| compound | method | remark | result |
|---|---|---|---|
| O_1 on Pd(111) | DFT (PBEsol) | - | distance to the nearest Pd atom (at the easiest hop's saddle) 1.91 Å; height above the clean surface's outermost atom (at the easiest hop's saddle) 1.29 Å; Bader charge (at the easiest hop's saddle) -0.67 e; magnitude of its Hirshfeld spin moment (at the easiest hop's saddle) 0.00 μB |
| a single Cu adatom on one layer of pseudomorphic Pd on Mo(110) | r2SCAN+rVV10 | the added element's arrangement is assumed | distance to the nearest Pd atom (at the easiest hop's saddle) 2.43 Å; height above the clean surface's outermost atom (at the easiest hop's saddle) 1.96 Å; Bader charge (at the easiest hop's saddle) 0.07 e; magnitude of its Hirshfeld spin moment (at the easiest hop's saddle) 0.00 μB |
| Cu/Pd(2 ML)/Ru(0001) (single adatom, pseudomorphic film) | r2SCAN+rVV10 | the added element's arrangement is assumed | distance to the nearest Pd atom (at the easiest hop's saddle) 2.40 Å; height above the clean surface's outermost atom (at the easiest hop's saddle) 1.87 Å; Bader charge (at the easiest hop's saddle) 0.27 e; magnitude of its Hirshfeld spin moment (at the easiest hop's saddle) 0.00 μB |
| single adatom of Ru on the Cu(100) substrate capped with one pseudomorphic Pd layer | r2SCAN+rVV10 | probably depends on the cell's size; the added element's arrangement is assumed | distance to the nearest Pd atom (at the easiest hop's saddle) 2.44 Å; height above the clean surface's outermost atom (at the easiest hop's saddle) 1.79 Å; Bader charge (at the easiest hop's saddle) 0.40 e; magnitude of its Hirshfeld spin moment (at the easiest hop's saddle) 3.02 μB |
| single adatom of Ru on the W(110) substrate capped with one pseudomorphic Pd layer | r2SCAN+rVV10 | the added element's arrangement is assumed | distance to the nearest Pd atom (at its lowest site) 2.54 Å; height above the clean surface's outermost atom (at its lowest site) 1.83 Å; Bader charge (at its lowest site) 0.16 e; magnitude of its Hirshfeld spin moment (at its lowest site) 2.75 μB |